compound, space group, case, method, remark, result
Cd3Zn5S6Te2, P3m1, -1.6% biaxial strain in the (0001) plane, DFT (PBEsol), -, E_strained − E_unstrained 4.269 meV atom⁻¹; avg. in-plane stress (+ = tension) -1.863 GPa
Pb2SiGe2, Cm, -2% uniaxial strain along [100], PET-MAD-S 1.6 (machine-learned potential), -, E_strained − E_unstrained 2.613 meV atom⁻¹; uniaxial stress σ (positive in tension) -1.453 GPa
AcCd2BiO6, R3, -3.6% biaxial strain in the (0001) plane, r2SCAN meta-GGA, -, E_strained − E_unstrained 27.68 meV atom⁻¹; avg. in-plane stress (+ = tension) -7.944 GPa
stannite Cu2CdGeSe4, I-42m, -4.5% biaxial strain in the (100) plane, SOGGA, -, E_strained − E_unstrained 19.43 meV atom⁻¹; avg. in-plane stress (+ = tension) -3.062 GPa
MnCoNi₂, #47, "biaxial ε∥ = +0.75%, (001) plane", MEAM (force field), -, E_strained − E_unstrained 1.256 meV atom⁻¹; avg. in-plane stress (+ = tension) 2.363 GPa
Li₂EuGeS₄, #121, "biaxial ε∥ = -0.75%, (100) plane", PET-OMat-S (machine-learned potential), -, E_strained − E_unstrained 0.574 meV atom⁻¹; avg. in-plane stress (+ = tension) -0.602 GPa
tetragonal perovskite PbTiO₃, -, applied [110]–[001] shear of +0.75%, MACE-MPA-0 (machine-learned potential), -, E_strained − E_unstrained 0.086 meV atom⁻¹; shear stress τ 0.252 GPa
LiAgCrO₄, #82, +2.4% [001] uniaxial strain, WC, -, E_strained − E_unstrained 0.596 meV atom⁻¹; uniaxial stress σ (positive in tension) 0.573 GPa
Ga₃B₃As₄Bi₂, #156, +3% [112̄0] uniaxial strain, PET-OMAD-S (machine-learned potential), -, E_strained − E_unstrained 6.039 meV atom⁻¹; uniaxial stress σ (positive in tension) 3.128 GPa
La₄GeSi₃, #25, "biaxial ε∥ = -1.5%, (001) plane", PET-MAD-S 1.6 (machine-learned potential), -, E_strained − E_unstrained 4.633 meV atom⁻¹; avg. in-plane stress (+ = tension) -1.950 GPa
Na₅H₄F, #166, "biaxial ε∥ = +0.5%, (0001) plane", PET-MAD-S 1.6 (machine-learned potential), -, E_strained − E_unstrained 0.126 meV atom⁻¹; avg. in-plane stress (+ = tension) 0.303 GPa
PbSn2S3, P-3m1, -1.5% uniaxial strain along [1-100], MACE-MPA-0 (machine-learned potential), -, E_strained − E_unstrained 0.765 meV atom⁻¹; uniaxial stress σ (positive in tension) -0.625 GPa
LaAlTiO5, C2/c, +1.5% biaxial strain in the (001) plane, PET-MAD-S 1.6 (machine-learned potential), -, E_strained − E_unstrained 4.468 meV atom⁻¹; avg. in-plane stress (+ = tension) 3.701 GPa
Te₂I, #12, applied [001]–[010] shear of +2.25%, rev-vdW-DF2, -, E_strained − E_unstrained 0.812 meV atom⁻¹; shear stress τ 0.305 GPa
Ba₃Nb₂SnO₉, #164, "biaxial ε∥ = +1%, (101̄0) plane", SevenNet-0 (machine-learned potential), -, E_strained − E_unstrained 1.976 meV atom⁻¹; avg. in-plane stress (+ = tension) 2.101 GPa
PbCdSTe, R3m, "+3% biaxial strain in the (0001) plane, other dimensions held", DFT (PBEsol), -, E_strained − E_unstrained 18.02 meV atom⁻¹; avg. in-plane stress (+ = tension) 3.502 GPa
FeSi-type CrGe, -, "biaxial ε∥ = -2%, (001) plane", rSCAN, doubtful, E_strained − E_unstrained 10.52 meV atom⁻¹; avg. in-plane stress (+ = tension) -6.423 GPa
LaZrPd6, P4/mmm, +0.75% uniaxial strain along [100], MACE-MPA-0 (machine-learned potential), -, E_strained − E_unstrained 0.494 meV atom⁻¹; uniaxial stress σ (positive in tension) 1.196 GPa
Cu₂HfP₂, #164, "biaxial ε∥ = -0.5%, (0001) plane", PET-OMAD-S (machine-learned potential), -, E_strained − E_unstrained 0.560 meV atom⁻¹; avg. in-plane stress (+ = tension) -1.221 GPa
SrCaPb, Pnma, +2.4% shear strain between [010] and [001], DFT (PBEsol), -, E_strained − E_unstrained 1.466 meV atom⁻¹; shear stress τ 0.565 GPa
HfRuRhIn, #215, "biaxial ε∥ = +1.5%, (111) plane", r2SCAN meta-GGA, -, E_strained − E_unstrained 8.351 meV atom⁻¹; avg. in-plane stress (+ = tension) 5.480 GPa
Sc4AsSe3, Cmmm, "+3% uniaxial strain along [010], other dimensions held", SevenNet-l3i5 (machine-learned potential), -, E_strained − E_unstrained 8.222 meV atom⁻¹; uniaxial stress σ (positive in tension) 4.081 GPa
Sn₄CSi₃, #38, "biaxial ε∥ = -1%, (001) plane", GFN1-xTB (tight binding), -, E_strained − E_unstrained 1.014 meV atom⁻¹; avg. in-plane stress (+ = tension) -0.673 GPa
Pd4Ag, R-3m, -1% uniaxial strain along [11-20], PET-OMAD-S (machine-learned potential), -, E_strained − E_unstrained 0.595 meV atom⁻¹; uniaxial stress σ (positive in tension) -1.330 GPa